Computed values

When (110) cleavage with H occupying interstitial sites on the fracture plane in InP (space group F-43m) (In and P outermost on both fracture surfaces, cleaved across a 2.09 Å interplanar gap, 4.05 H atoms/nm² in the plane (1 per primitive planar cell), neutral supercell) is calculated with r2SCAN meta-GGA, the traction at a rigid opening displacement of 0.25 Å is 8.93 GPa, the traction at a rigid opening displacement of 0.45 Å is 11.3 GPa, the traction at a rigid opening displacement of 0.55 Å is 11.5 GPa, the traction at a rigid opening displacement of 0.65 Å is 11.3 GPa, the traction at a rigid opening displacement of 0.9 Å is 9.83 GPa and the traction at a rigid opening displacement of 1.4 Å is 5.75 GPa.
When amorphous Cu50Zr50 with one Cu atom replaced by Ag (site average) is calculated with RPBE on r2SCAN geometries (remark: not checked against measurements; a learned potential made the glass; only 1 site gave a value; sites were chosen for an easy hop of the host's atom), the migration barrier into a neighboring Cu vacancy is 1.39 eV.